DFT results

When NbSi3C2Ge2 (P3m1) is calculated with PBEsol (remark: doubtful: the result may have an error that comes from the set-up or the analysis), the maximum distance from Si to its first-shell neighbors is 2.636 Å.

We ran LDA on Mg2GeSiN4 (Pc) (uniaxially strained by -2% along [100]) and found that its maximum distance from Si to its first-shell neighbors is 1.765 Å and its average Poisson strain is 0.473 %.

We ran r2SCAN on Ge4Si5C5 (Cm) (uniaxially strained by -1.2% along [100]) and found that its maximum distance from Si to its first-shell neighbors is 2.334 Å and its average Poisson strain is 0.295 %.

When GeSi2N4 (Imma) (+0.8% (001) biaxial strain) is calculated with PBE, the maximum distance from Si to its first-shell neighbors is 1.941 Å and the out-of-plane strain normal to (001) is -0.580 %.

We ran PBEsol on Hf3SiO8 (Immm) (uniaxially strained by -1.6% along [010]) and found that its maximum distance from Si to its first-shell neighbors is 1.918 Å and its average Poisson strain is 0.203 %.

We ran PBEsol on CoPtGeSi (Pm) (+3% (100) biaxial strain) and found that its maximum distance from Si to its first-shell neighbors is 2.809 Å and its out-of-plane strain normal to (100) is -2.189 %.

We ran PBEsol on PdPt7GeSi7 (Pm) (+2% (001) biaxial strain) and found that its maximum distance from Si to its first-shell neighbors is 2.960 Å and its out-of-plane strain normal to (001) is -1.964 %.

When Ge2SiC (Pmm2) (at 7.5 GPa) is calculated with PBEsol, the maximum distance from Si to its first-shell neighbors is 2.298 Å and the volume change is -6.077 %.

We ran PBE on CoNi4Si10 (C2/m) (+3% uniaxial strain along [010]) and found that its maximum distance from Si to its first-shell neighbors is 2.738 Å and its average Poisson strain is -0.918 %.

When CuCoSi2 (Pmc21) (-1% (001) biaxial strain) is calculated with PBEsol, the maximum distance from Si to its first-shell neighbors is 2.624 Å and the out-of-plane strain normal to (001) is 0.852 %.

When ZrTiSi2 (Pmmm) (at 12 GPa) is calculated with PBE, the maximum distance from Si to its first-shell neighbors is 2.845 Å and the volume change is -8.437 %.

When SiSn (Cm) (uniaxially strained by -3% along [010]) is calculated with PBEsol, the maximum distance from Si to its first-shell neighbors is 2.600 Å and the average Poisson strain is 0.787 %.